| crystal | case | method | remark | O 1s binding energy shift in the initial-state approximation, relative to the O mean in the pristine film [eV] | O 1s binding energy shift without final-state effects, relative to the same atom in the absence of the defect [eV] |
|---|---|---|---|---|---|
| amorphous InGaZnO4 of low density (4.75 g/cm³) | O atom (bonded to 2 In and 1 Ga; to 3 In and 1 Ga without the defect; 3.19 Å from the defect) at interstitial H (charge -1; as a hydroxyl; nearest metals Zn at 2.5 Å, In at 2.7 Å, In at 2.7 Å, Ga at 2.9 Å and Ga at 3.6 Å) | r2SCAN | not checked against measurements; a learned potential made the glass; it may ionize in a larger cell; metals trap two of the electrons, and in HSE06 such forms are almost never as stable as charge +1; without the cell's charged background, about 0.2 eV higher per unit of positive charge; with the core hole its sign may differ | -1.01 | -0.54 |